Computed values

O vacancy with added 2 F near the interface of HfO2 on Si(001), 0.3 Å into the amorphous HfO2 from interface 1, the upper (001) face of Si against HfO2
functional: HSE06
remark: one site in one model; the defect moves or rebonds away from this site; a nearby site is lower; not checked against measurements
binding energy (positive if bound) relative to 2 separate atoms of interstitial F 6.0 Å into the amorphous HfO2 (Fermi level at the VBM of Si): 2.72 eV
binding energy (positive if bound) relative to 2 separate atoms of interstitial F 6.0 Å into the amorphous HfO2 (Fermi level at mid-gap of Si): 1.59 eV
binding energy (positive if bound) relative to 2 separate atoms of interstitial F 6.0 Å into the amorphous HfO2 (Fermi level at the CBM of Si): 0.47 eV